With scalar-relativistic r2SCAN, we obtain for a free pair of neutral technetium and osmium atoms (lowest-lying state found, central collision (b = 0), energy in the centre-of-mass frame) (remark: not checked against measurements; r2SCAN's free Tc atom has a configuration that isn't the lowest in CCSD(T); lacks spin-orbit coupling, which matters here) a r$_{min}$ at 1 eV of 1.669 Å, a r$_{min}$ at 3 eV of 1.625 Å, a r$_{min}$ at 10 eV of 1.520 Å, a r$_{min}$ at 30 eV of 1.369 Å and a r$_{min}$ at 100 eV of 1.159 Å.

Calculations on a free pair of neutral cobalt and lanthanum atoms (lowest-lying state found, central collision (b = 0), energy in the centre-of-mass frame) with scalar-relativistic ωB97M-V (remark: not checked against measurements) yield a r$_{min}$ at 1 eV of 1.645 Å, a r$_{min}$ at 3 eV of 1.580 Å, a r$_{min}$ at 10 eV of 1.449 Å, a r$_{min}$ at 30 eV of 1.276 Å, a r$_{min}$ at 100 eV of 1.055 Å and a r$_{min}$ at 300 eV of 0.852 Å.

With scalar-relativistic LDA, we obtain for an isolated pair of neutral F and Ca atoms (lowest electronic state found, head-on collision, by centre-of-mass energy) (remark: not checked against measurements) a r$_{min}$ at 1 eV of 1.338 Å, a r$_{min}$ at 3 eV of 1.293 Å, a r$_{min}$ at 10 eV of 1.177 Å, a r$_{min}$ at 30 eV of 0.988 Å, a r$_{min}$ at 100 eV of 0.760 Å and a r$_{min}$ at 300 eV of 0.573 Å.

With scalar-relativistic PBE0, we obtain for a free pair of neutral beryllium and lead atoms (lowest-lying state found, central collision (b = 0), energy in the centre-of-mass frame) (remark: not checked against measurements; lacks spin-orbit coupling, which matters here) a r$_{min}$ at 1 eV of 1.809 Å, a r$_{min}$ at 3 eV of 1.666 Å, a r$_{min}$ at 10 eV of 1.419 Å, a r$_{min}$ at 30 eV of 1.137 Å and a r$_{min}$ at 100 eV of 0.849 Å.

With scalar-relativistic r2SCAN, we obtain for a free pair of neutral oxygen and lead atoms (lowest-lying state found, central collision (b = 0), energy in the centre-of-mass frame) (remark: not checked against measurements) a r$_{min}$ at 300 eV of 0.724 Å, a r$_{min}$ at 1000 eV of 0.507 Å and a r$_{min}$ at 3000 eV of 0.3407 Å.

Calculations on a free pair of neutral copper and iodine atoms (lowest-lying state found, central collision (b = 0), energy in the centre-of-mass frame) with scalar-relativistic LDA (remark: not checked against measurements) yield a r$_{min}$ at 1 eV of 1.737 Å, a r$_{min}$ at 3 eV of 1.673 Å, a r$_{min}$ at 10 eV of 1.530 Å, a r$_{min}$ at 30 eV of 1.335 Å, a r$_{min}$ at 100 eV of 1.089 Å and a r$_{min}$ at 300 eV of 0.871 Å.

With scalar-relativistic Hartree-Fock, we obtain for a free pair of neutral nickel and platinum atoms (lowest-lying state found, central collision (b = 0), energy in the centre-of-mass frame) (remark: not checked against measurements) a r$_{min}$ at 300 eV of 0.870 Å, a r$_{min}$ at 1000 eV of 0.654 Å and a r$_{min}$ at 3000 eV of 0.4802 Å.

With scalar-relativistic PBE0, we obtain for a free pair of neutral cesium and bismuth atoms (lowest-lying state found, central collision (b = 0), energy in the centre-of-mass frame) (remark: not checked against measurements; lacks spin-orbit coupling, which matters here) a r$_{min}$ at 1 eV of 2.572 Å, a r$_{min}$ at 3 eV of 2.314 Å, a r$_{min}$ at 10 eV of 2.007 Å, a r$_{min}$ at 30 eV of 1.702 Å and a r$_{min}$ at 100 eV of 1.358 Å.

With scalar-relativistic LDA, we obtain for a free pair of neutral argon and rhenium atoms (lowest-lying state found, central collision (b = 0), energy in the centre-of-mass frame) (remark: not checked against measurements; lacks spin-orbit coupling, which matters here) a r$_{min}$ at 1 eV of 2.241 Å, a r$_{min}$ at 3 eV of 1.936 Å, a r$_{min}$ at 10 eV of 1.620 Å, a r$_{min}$ at 30 eV of 1.356 Å and a r$_{min}$ at 100 eV of 1.072 Å.

With scalar-relativistic LDA, we obtain for a free pair of neutral sodium and titanium atoms (lowest-lying state found, central collision (b = 0), energy in the centre-of-mass frame) (remark: not checked against measurements) a r$_{min}$ at 1 eV of 1.896 Å, a r$_{min}$ at 3 eV of 1.677 Å, a r$_{min}$ at 10 eV of 1.401 Å, a r$_{min}$ at 30 eV of 1.150 Å, a r$_{min}$ at 100 eV of 0.852 Å and a r$_{min}$ at 300 eV of 0.604 Å.

Calculations on a free pair of neutral hydrogen and iron atoms (lowest-lying state found, central collision (b = 0), energy in the centre-of-mass frame) with scalar-relativistic MP2 (remark: not checked against measurements; less sure, as one determinant describes the pair poorly) yield a r$_{min}$ at 1 eV of 1.075 Å.

Calculations on an isolated pair of neutral Zn and Xe atoms (lowest electronic state found, head-on collision, by centre-of-mass energy) with scalar-relativistic Hartree-Fock (remark: not checked against measurements) yield a r$_{min}$ at 1000 eV of 0.650 Å and a r$_{min}$ at 3000 eV of 0.4621 Å.

Calculations on an isolated pair of neutral P and Pd atoms (lowest electronic state found, head-on collision, by centre-of-mass energy) with scalar-relativistic CCSD(T) (remark: not checked against measurements) yield a r$_{min}$ at 1 eV of 1.674 Å, a r$_{min}$ at 3 eV of 1.595 Å, a r$_{min}$ at 10 eV of 1.438 Å, a r$_{min}$ at 30 eV of 1.237 Å, a r$_{min}$ at 100 eV of 1.000 Å and a r$_{min}$ at 300 eV of 0.783 Å.

With scalar-relativistic Hartree-Fock, we obtain for a free pair of neutral platinum and mercury atoms (lowest-lying state found, central collision (b = 0), energy in the centre-of-mass frame) (remark: not checked against measurements) a r$_{min}$ at 300 eV of 1.044 Å, a r$_{min}$ at 1000 eV of 0.793 Å and a r$_{min}$ at 3000 eV of 0.597 Å.

Calculations on a free pair of neutral sulfur and yttrium atoms (lowest-lying state found, central collision (b = 0), energy in the centre-of-mass frame) with scalar-relativistic LDA (remark: not checked against measurements) yield a r$_{min}$ at 1 eV of 1.679 Å, a r$_{min}$ at 3 eV of 1.631 Å, a r$_{min}$ at 10 eV of 1.507 Å, a r$_{min}$ at 30 eV of 1.305 Å, a r$_{min}$ at 100 eV of 1.035 Å and a r$_{min}$ at 300 eV of 0.778 Å.

Calculations on an isolated pair of neutral B and Si atoms (lowest electronic state found, head-on collision, by centre-of-mass energy) with scalar-relativistic r2SCAN (remark: not checked against measurements) yield a r$_{min}$ at 1000 eV of 0.2682 Å and a r$_{min}$ at 3000 eV of 0.1447 Å.